DFT results

BaPbI₄ [#12]
functional: r2SCAN+rVV10 shifted to the HSE06 gap
RI at 589 nm (almost normal to the bc plane): 2.21
principal refractive index at 589 nm (axis inclined 6° to c): 2.26
real part of the refractive index for E ∥ b at 589 nm: 2.30

RbV(SO₄)₂ [#148]
functional: r2SCAN+U shifted to the HSE06 gap
refractive index for 589 nm light polarised normal to the c axis: 1.67
RI at 589 nm (along c): 1.66

MnInWO₆ [#102]
functional: r2SCAN+U shifted to the HSE06 gap
refractive index for 589 nm light polarised normal to the c axis: 2.36
RI at 589 nm (along c): 2.66

PdTeO₃ [#12]
functional: r2SCAN+rVV10 shifted to the HSE06 gap
RI (589 nm, ⊥ bc plane): 2.27
RI at 589 nm (along c): 2.37
real part of the refractive index for E ∥ b at 589 nm: 2.56

RbInGa2Br8 [P-3]
functional: r2SCAN+rVV10 shifted to the HSE06 gap
refractive index for 589 nm light polarised normal to the c axis: 1.91
RI at 589 nm (along c): 1.96

SrBON [#14]
functional: r2SCAN shifted to the HSE06 gap
principal refractive index at 589 nm (axis inclined 9° to c): 1.83
RI at 589 nm (almost normal to the bc plane): 1.92
real part of the refractive index for E ∥ b at 589 nm: 1.93

LaZn₃As₃ [#194]
functional: r2SCAN shifted to the HSE06 gap
refractive index for 589 nm light polarised normal to the c axis: 4.32
RI at 589 nm (along c): 4.81

Nd2Si2O7 [P21/c]
functional: r2SCAN shifted to the HSE06 gap
real part of the refractive index for E ∥ b at 589 nm: 1.82
real part of the refractive index at 589 nm with the electric field 28° off the a axis: 1.83
principal refractive index at 589 nm (axis inclined 46° to c): 1.85